Formula & Symmetry & Case & Functional & Remark & Result \\
\hline
Li$_7$Ag$_{32}$InF$_{40}$ & P$\bar{4}$ & (001) facet & r2SCAN & perhaps lowered by a distortion & surface energy σ 0.5 J/m² \\
CsRb3Lu4O8 & R-3m & - & r2SCAN+U ΔSCF, scaled to measurement & - & estimated lowest 4f→5d absorption energy of Ce³⁺ 2.09 eV \\
LiZn$_2$Ta$_2$F$_{15}$ & R$\bar{3}$c & - & G₀W₀@r2SCAN & - & calculated E$_g$,dir − E$_g$ (G0W0, no excitonic effects) 0.01 eV \\
Li$_2$Ca$_2$SiTe & Pmc2$_1$ & - & HSE06 & - & calculated min. direct gap 0.55 eV \\
V$_5$W$_{16}$MoSnSb & I4mm & - & r2SCAN & - & mean atomic volume 16 Å³ per atom \\
CsDySeS & R3m & - & r2SCAN+rVV10 & - & modulus of rigidity 27 GPa; tensile modulus 68 GPa \\
Ta$_3$W$_{12}$MoN$_{24}$ & P6$_3$/mcm & - & r2SCAN & - & modulus of rigidity 169 GPa; tensile modulus 420 GPa \\
TlIn$_3$O$_3$(OH)$_5$F & Pmn2$_1$ & - & r2SCAN & - & ion-clamped dielectric constant (r²SCAN) 3.62 \\
Ba$_2$Pt$_2$AgZn & P$\bar{4}$m2 & - & r2SCAN & - & crystallographic density D$_x$ 9.10 g/cc; energy of cohesion 3.85 eV per atom; total DOS at the Fermi energy 0.383 per eV per atom \\
GdZr$_6$MoO$_{16}$ & I422 & - & r2SCAN & - & ΔE$_f$ -3.5 eV per atom \\
Y$_3$ScO$_6$ & R3 & - & r2SCAN & - & ΔE$_f$ -3.8 eV per atom \\
Zr$_6$Ge$_2$Si$_9$P & P$\bar{1}$ & (001) facet, slab: large & RPBE & - & E$_{ad}$ of H using RPBE -0.44 eV; E$_{ad}$ of S using RPBE -0.97 eV; hydrogen adsorption energy minus sulfur adsorption energy calculated with the RPBE functional 0.53 eV \\